Calculated properties

1. amorphous Si3N4 with surface densities of 4.3 NH2 and 4.3 NH per nm², reaction N-H* + MoO2Cl2 → N-MoO2Cl* + HCl at a full inhibitor layer of pivalic acid (bound by tBuCOOH + NH2* → C5H9O2* + NH3; 3.4 per nm²), less one molecule per cell,, 1.16 nm² cell: r2SCAN+rVV10 (remark: one patch of a glass that a learned potential made; the slab has a lower form) Bader charge of the reacting H atom at the transition state 0.40 e, Bader charge of the reacting Mo atom at the transition state 2.54 e, Bader charge of the reacting Cl atom at the transition state -0.52 e
2. hydroxylated wurtzite ZnO(10-10), with 3.0 terminal OH, 3.0 bridging OH and 3.0 H2O per nm², reaction O-H* + Hf(NEtMe)4 → O-Hf(NEtMe)3* + HNEtMe (first ligand exchange), 1.34 nm² cell: r2SCAN+rVV10 Bader charge of the reacting H atom at the transition state 0.58 e, Bader charge of the reacting Hf atom at the transition state 2.49 e, Bader charge of the reacting N atom at the transition state -1.23 e
3. amorphous TiO2 with 4.1 OH per nm², reaction O-H* + TiCl4 → O-TiCl3* + HCl at a full inhibitor layer of bis(dimethylamino)dimethylsilane (bound by SiMe2(NMe2)2 + H* → SiC4H12N* + C2H7N; 2.0 per nm²), less one molecule per cell,, 1.46 nm² cell: r2SCAN+rVV10 (remark: one patch of a glass that a learned potential made) Bader charge of the reacting H atom at the transition state 0.63 e, Bader charge of the reacting Ti atom at the transition state 2.13 e, Bader charge of the reacting Cl atom at the transition state -0.64 e
4. non-crystalline HfO2 with 6.7 surface OH groups per square nanometer, reaction O-H* + Hf(MeCp)2Me(OMe) → O-Hf(MeCp)2Me* + MeOH (Hf(MeCp)2Me(OMe) = methoxo(methyl)bis(methylcyclopentadienyl)hafnium), 1.19 nm² cell: r2SCAN+rVV10 (remark: one patch of a glass that a learned potential made) Bader charge of the reacting H atom at the transition state 0.64 e, Bader charge of the reacting Hf atom at the transition state 2.27 e
5. amorphous SiO2 with 4.1 OH per nm², reaction O-H* + RuO4 → O-RuO3(OH)* at a full inhibitor layer of (dimethylamino)trimethylsilane (bound by SiMe3(NMe2) + H* → SiC3H9* + C2H7N; 2.8 per nm²), 1.45 nm² cell: r2SCAN+rVV10 (remark: one patch of a glass that a learned potential made; the slab has a lower form) Bader charge of the reacting H atom at the transition state 0.65 e, Bader charge of the reacting Ru atom at the transition state 2.43 e
6. otherwise H-covered GaN(0001), strained by +1.5% in its plane, reaction CH3* + H* → CH4(g) (recombinative desorption) at two neighbouring top atoms (Ga-CH3 and Ga-H), H on three top atoms in four, 1.08 nm² cell: r2SCAN+rVV10 Bader charge of the reacting H atom at the transition state 0.08 e, Bader charge of the reacting C atom at the transition state -0.43 e
7. hydroxylated (0001) surface of α-Al2O3 with a bridging OH density of 15.3 nm⁻², reaction O-H* + HfCl4 → O-HfCl3* + HCl (first ligand exchange), 1.37 nm² cell: r2SCAN+rVV10 Bader charge of the reacting H atom at the transition state 0.45 e, Bader charge of the reacting Hf atom at the transition state 2.60 e, Bader charge of the reacting Cl atom at the transition state -0.50 e
8. otherwise H-covered 4H-SiC(000-1), reaction C3H8(g) → CH(CH3)2* + H* (dissociative adsorption) at two neighbouring top atoms (bare C and bare C), 0.98 nm² cell: r2SCAN+rVV10 Bader charge of the reacting H atom at the transition state 0.15 e
9. bare W(110), reaction C11H19O2* + H2O → Hthd + OH* at a full inhibitor layer of 2,2,6,6-tetramethyl-3,5-heptanedione (enol) (bound by Hthd → C11H19O2* + ½ H2; 1.3 per nm²), 1.48 nm² cell: r2SCAN+rVV10 Bader charge of the reacting H atom at the transition state 0.64 e